Within r2SCAN+rVV10, rearranged OH-terminated amorphous InGaZnO₄ with 5.2 OH/nm² replaced by Br (cell area 1.16 nm²) (remark: a rebuilt layer, which a real surface needn't reach; from a provisional projection; one patch of a glass that a learned potential made) is found to have an average Zn-O back-bond ICOHP before surface modification (bonds that stay intact, surface Zn that receives 1 added Br) of -1.68 eV and a mean ICOHP per intact Zn–O back bond in the modified surface, surface Zn carrying 1 added Br of -1.91 eV.
the initially bare amorphous HfO₂ surface after substitution of 2 Cl for each of 7.5 O atoms per nm² (cell area 1.20 nm²) was studied in r2SCAN+rVV10 (remark: a rebuilt layer, which a real surface needn't reach; from a provisional projection; one patch of a glass that a learned potential made; the slab may be too thin), where its average Hf-O back-bond ICOHP before surface modification (bonds that stay intact, surface Hf that receives 2 added Cl) equals -5.16 eV and its mean ICOHP per intact Hf–O back bond in the modified surface, surface Hf carrying 2 added Cl equals -5.13 eV.
Within r2SCAN+rVV10, the originally adsorbate-free (101) facet of anatase TiO₂ after an uptake of 3.4 HCl per nm² (cell area 1.16 nm²) (remark: from a provisional projection) is found to have an average Ti-O back-bond ICOHP before surface modification (bonds that stay intact, surface Ti that receives 1 added Cl) of -4.78 eV and a mean ICOHP per intact Ti–O back bond in the modified surface, surface Ti carrying 1 added Cl of -3.99 eV.
Within r2SCAN+rVV10, the initially bare monoclinic ZrO₂ (-111) surface at a HBr coverage of 10.5 nm⁻² (cell area 1.33 nm²) (remark: a rebuilt layer, which a real surface needn't reach; from a provisional projection) is found to have a pre-modification ⟨ICOHP(Zr–O)⟩ over unbroken backbonds of outward-displaced surface Zr coordinated by 2 added Br of -5.06 eV and a bond-averaged ICOHP after modification between a lifted surface Zr bound to 2 added Br and the O neighbours to which it is still back-bonded of -4.09 eV.